Simulation summary

Within HSE06, orthorhombic ZnGeN2 (010) (Pna21, orthorhombic) (6.4 Å slab) is found to have a calculated E_gap of 2.84 eV. In experiments on bulk ZnGeN2 (Pna21), the band gap is 3.3 eV (approximate value).

SrPF (Cmcm, orthorhombic) was studied in r2SCAN, where its calculated E_gap equals 0.00 eV.

Within LDA, ScAuIn (11-20) (P-6m2, hexagonal) (11.6 Å slab) is found to have a calculated E_gap of 0.00 eV.

Mn3N (11-20) (P-6m2, hexagonal) (5.1 Å slab) was studied in PBEsol (remark: doubtful), where its calculated E_gap equals 0.00 eV.